DFT results

formula & symmetry & theory & remark & formation energy referenced to the P$\bar{1}$ phases of W$_3$OsS$_4$ and Cr$_3$OsS$_4$ [meV/atom] \\
\hline
triclinic CrOs$_2$S$_8$W$_5$ & P1 & r²SCAN+rVV10 & doubtful: it includes the strain energy of another functional's geometry & 3.711 \\